Simulation summary

When a W–Mg defect pair (W(Hf)–Mg(Hf)) in ordered Hf₀.₅Zr₀.₅O₂ (space group Pc, #7) (chemically ordered alloy, most stable configuration at every charge state) is calculated with HSE06 (remark: the supercell may bias an open shell's anisotropy; it may have changed its form; not checked against measurements), the transition level above the valence band top at +2% biaxial strain in the (001) plane (-1/-2) is 3.928 eV. We ran HSE06 on interstitial N next to interstitial N in 4H-SiC (space group P63mc) (in its lowest form at each charge) (remark: it may have changed its form; not checked against measurements) and found that its transition level above the valence band top at +2% biaxial strain in the (001) plane (0/-2) is 2.745 eV.